Computed values

r²SCAN+rVV10 gives the reaction Sn-O + H2O → Sn-OH + H-O of one molecule with one Sn-O bond in SnO2 in the amorphous state (one typical site with d(Sn–O) = 2.05 Å, CN(attacked Sn) = 6 O, CN(leaving O) = 3 Sn, ∠Sn–O–Sn = 102° and 130° to this bond, no molecule present yet) (remark: a learned potential made the glass) a Bader charge on the attacked Sn atom of 2.55 e and a Bader effective charge of the departing O atom of -1.29 e.